When an isolated pair of neutral O and Kr atoms (lowest electronic state found, relative to the separate atoms) is calculated with scalar-relativistic CCSD(T) (remark: not checked against measurements), the interaction energy (1 Å apart) is 42.91 eV, the interaction energy (1.1 Å apart) is 24.75 eV, the interaction energy (1.2 Å apart) is 14.26 eV, the interaction energy (1.3 Å apart) is 8.250 eV, the interaction energy (1.4 Å apart) is 4.857 eV and the interaction energy (1.5 Å apart) is 2.985 eV. When a substitutional Sb impurity at the Mo site (Sb(Mo)) in 2H-MoSe2 is calculated with r2SCAN+rVV10 with HSE06 band edges (remark: this method missed its lab check), the transition level above valence band (0/-1) is 0.50 eV and the transition level below conduction band (0/-1) is 0.89 eV.